compound	space group	case	experimental value	method	result
CaSc₅Pd₆	Cmmm	-	-	r2SCAN	formation energy from the elements -0.9 eV atom⁻¹
ScMg₂Ni	Cmcm	-	-	r2SCAN	incompressibility 60 GPa
alpha-tantalum hemicarbide	-	-	formation enthalpy = -48.5 kcal/mol (298 K)	r2SCAN+rVV10	formation energy from the elements -0.7 eV atom⁻¹
La₃GaTe₂	Fddd	-	-	r2SCAN	incompressibility 51 GPa
BaIrGa₃	I4mm	-	-	r2SCAN+rVV10	G 27 GPa; Young's modulus E 73 GPa
Sr3SiO5	P4/ncc	(100) surface	-	r2SCAN	ionisation energy 3.6 eV
Ca23PdZr4O32	Cmmm	-	-	r2SCAN0	formation energy from the elements -3.2 eV atom⁻¹
Rb16Hg7CrF32	P4/mmm	(110) surface	-	r2SCAN	γ_surf 0.2 J m⁻²
LiRu₈Si₁₆	C2/m	non-spin-polarized	-	r2SCAN	ρ 6.13 g/cm^3; cohesive energy per atom 5.53 eV atom⁻¹; electronic DOS g(E_F) 0.362 per eV per atom
Y₂Ni₁₂Si₇	P6̄	-	-	r2SCAN	formation energy from the elements -0.7 eV atom⁻¹
OsSi₂ (osmium disilicide)	Cmce	-	band gap = 1.4 eV (orthorhombic)	HSE06	calculated band gap E_g 1.4 eV
Mn₃Al₂Ge	P4/mmm	-	-	r2SCAN	transport spin polarisation P_t (negative for minority spin) 0.00 %; smallest unscreened plasma frequency for any polarisation direction 2.79 eV; largest principal plasma frequency 3.76 eV; ρλ product 16.9 10⁻¹⁶ Ω m²; resistivity–mean free path product along the most favorable axis 14.8 10⁻¹⁶ Ω m²; ρλ along the worst axis 24.0 10⁻¹⁶ Ω m²